First-principles data

## bare β-Si3N4(10-10), surface Si atom (bonded to 4 N; 0.6 Å below the adsorbate-free surface's top heavy atom; one of 3 alike) beside intact adsorbed SiMe3(NMe2), coverage 0.76 per nm²
r2SCAN ΔSCF on r2SCAN+rVV10 geometries results
remark: its lab check passed, but had no case like this; a bond of the surface opens
Si 2p3/2 BE (vs. E_vac of the adsorbate-free surface, one-point calibration to experiment): 108.18 eV
E_B(Si 2p3/2) − E_B(substrate Si 2p3/2): 0.79 eV
Si 2p3/2 BE shift from the substrate line (initial-state part only): 0.91 eV
Si 2p3/2 XPS shift due to final-state effects, measured from the substrate's own peak: -0.12 eV

## clean (110) surface of molybdenum, Si atom (bonded to 3 H, and to 3 Mo of the surface) of intact adsorbed SiH3, adsorbate coverage of 0.89 per nm²
r2SCAN ΔSCF on r2SCAN+rVV10 geometries results
remark: its lab check passed, but had no case like this; at best metastable, as a reacted form is lower
BE(Si 2p3/2) relative to the Fermi edge with single-line experimental calibration: 99.68 eV

## clean p(2×2)-reconstructed Si₀.₅Ge₀.₅(100) surface with asymmetric dimers, surface Si atom (bonded to 3 Ge, and to N of the adsorbate; 0.4 Å below the adsorbate-free surface's top heavy atom) beside intact adsorbed HfCp(NMe2)3, adsorbate coverage of 0.82 per nm²
PBEsol ΔSCF on r2SCAN+rVV10 geometries results
remark: its lab check passed, but had no case like this; one random arrangement of the alloy; partly dissociated, with a bond stretched by over 18%; at best metastable, as a reacted form is lower
Si 2p3/2 BE (vs. E_vac of the adsorbate-free surface, one-point calibration to experiment): 104.64 eV
E_B(Si 2p3/2) − E_B(substrate Si 2p3/2): 0.35 eV

## bare m-HfO₂(001) surface, Si atom (bonded to 3 H and N; one of 2 alike) of intact adsorbed trisilylamine, adsorbate coverage of 0.95 per nm²
HSE06 ΔSCF on r2SCAN+rVV10 geometries results
remark: its lab check passed, but had no case like this; the surface is metastable, as it has a lower form; at best metastable, as a reacted form is lower; a bond of the surface opens
Si 2p3/2 BE (vs. E_vac of the adsorbate-free surface, one-point calibration to experiment): 106.63 eV